r2SCAN+rVV10 predicts that the band of the antisymmetric deformation of CH3 bonded to Si (6 modes per cell) at the reacting site after the step O-H* + SiMe3(NMe2) → O-SiMe3* + HNMe2 on OH/H-terminated AlN(10$\bar{1}$0) (one OH on each surface Al, one H on each surface N) (lateral cell size 0.9 nm²) (remark: the product may have lower forms) has a harmonic wavenumber (intensity-weighted mean) of 1460 cm-1 and a harmonic wavenumber with D in place of H of 1053 cm-1.

HSE06 on r2SCAN geometries predicts that a Ga atom (bonded to 4 O; 2.67 Å from the defect) at interstitial H (charge +1; as a hydroxyl; nearest metals Ga at 2.3 Å, Ga at 2.4 Å, Ga at 2.7 Å, Ga at 2.8 Å and In at 2.9 Å) in a-InGaO (In:Ga = 1:1) (remark: such values missed their lab check; a learned potential made the glass) has a quadrupole coupling C_Q of ⁷¹Ga of -23.0 MHz.

ωB97X-D3(BJ) predicts that the gas-phase reaction of the precursor Ir(hfac)(CO) with the co-reactant SiH$_{2}$Cl$_{2}$, giving IrH(SiHCl$_{2}$)(hfac)(CO) by oxidative addition (hfac: hexafluoroacetylacetonate) has a Hirshfeld charge on the Ir in the product of 0.15 e.

r2SCAN+rVV10 on rev-vdW-DF2 geometries predicts that an ordered monolayer of the phosphonic acid C8H19O3P (R-PO(OH)2 → RPO3H* + ½ H2, R = octyl) on bare Ni(111) surface (3.21 × 10¹⁴ molecules/cm², 1 per cell) (remark: not checked against measurements) has a reaction energy per molecule (from the uncoated surface and the gas, negative if favourable) of -2.41 eV and a work function of the uncoated surface of 5.02 eV.